According to r²SCAN, YBaBO4 [P21/m] has an EFG Vzz (B) of -0.25 ×10²¹ V/m², an asymmetry parameter η of the B EFG tensor of 0.88, a modulus of the boron nuclear quadrupole coupling e²Qq/h of 0.242 MHz and a B NQR frequency ν_NQR (highest line) of 0.135 MHz.
At the r²SCAN level, In3ZrY2 [P4/mmm] shows an EFG Vzz (Y) of -0.08 ×10²¹ V/m², an asymmetry parameter η of the Y EFG tensor of 0.00, an EFG Vzz (Zr) of 4.61 ×10²¹ V/m², an asymmetry parameter η of the Zr EFG tensor of 0.00, a modulus of the zirconium nuclear quadrupole coupling e²Qq/h of 19.6 MHz and a Zr NQR frequency ν_NQR (highest line) of 5.88 MHz.
According to r2SCAN+rVV10, PuLi2Rb2Se4 [C2/m] has an EFG Vzz (Rb) of -2.24 ×10²¹ V/m², an asymmetry parameter η of the Rb EFG tensor of 0.08, a modulus of the rubidium nuclear quadrupole coupling e²Qq/h of 7.24 MHz, a Rb NQR frequency ν_NQR (highest line) of 3.62 MHz, an EFG Vzz (Li) of -0.051 ×10²¹ V/m² and an asymmetry parameter η of the Li EFG tensor of 0.27.
At the r²SCAN level, PdRh9Nb2 [P4/mmm] shows an EFG Vzz (Nb) of -1.26 ×10²¹ V/m², an asymmetry parameter η of the Nb EFG tensor of 0.00, a modulus of the niobium nuclear quadrupole coupling e²Qq/h of 9.75 MHz, a Nb NQR frequency ν_NQR (highest line) of 1.63 MHz, an EFG Vzz (Pd) of -1.69 ×10²¹ V/m² and an asymmetry parameter η of the Pd EFG tensor of 0.00.
At the r2SCAN+rVV10 level, AuCs2Cl5 [I4mm] shows an EFG Vzz (Cs) of 8.98 ×10²¹ V/m², an asymmetry parameter η of the Cs EFG tensor of 0.42, a modulus of the cesium nuclear quadrupole coupling e²Qq/h of 0.745 MHz and a Cs NQR frequency ν_NQR (highest line) of 0.157 MHz.
At the r²SCAN level, RhCo2Sc5 [I4/mcm] shows an EFG Vzz (Co) of 1.87 ×10²¹ V/m², an asymmetry parameter η of the Co EFG tensor of 0.53, a modulus of the cobalt nuclear quadrupole coupling e²Qq/h of 19.0 MHz, a Co NQR frequency ν_NQR (highest line) of 3.96 MHz, an EFG Vzz (Rh) of -7.71 ×10²¹ V/m² and an asymmetry parameter η of the Rh EFG tensor of 0.00.
At the r2SCAN+rVV10 level, KLaNb6Cl18 [R3] shows an EFG Vzz (K) of 0.43 ×10²¹ V/m², an asymmetry parameter η of the K EFG tensor of 0.00, a modulus of the potassium nuclear quadrupole coupling e²Qq/h of 0.622 MHz, a K NQR frequency ν_NQR (highest line) of 0.311 MHz, an EFG Vzz (La) of -0.63 ×10²¹ V/m² and an asymmetry parameter η of the La EFG tensor of 0.00.
According to r2SCAN+U, CuYb2BaO5 [Pnma] has an EFG Vzz (Ba) of 10.7 ×10²¹ V/m², an asymmetry parameter η of the Ba EFG tensor of 0.08, a modulus of the barium nuclear quadrupole coupling e²Qq/h of 61.1 MHz, a Ba NQR frequency ν_NQR (highest line) of 30.6 MHz, an EFG Vzz (Cu) of -13.1 ×10²¹ V/m² and an asymmetry parameter η of the Cu EFG tensor of 0.03.